Simulation summary

compound, space group, case, functional, lattice constant a [Å], lattice constant b [Å], lattice constant c [Å], density [g/cm³], mean distance to the nearest neighbour [Å], shortest distance from Co to its first shell of neighbours [Å]
monoclinic Co₂PtPdO₄, C2/m, ε_biax = +1.5% in the (100) plane, DFT-PBEsol, 11.81, 2.854, 4.937, 9.745, 1.917, 1.893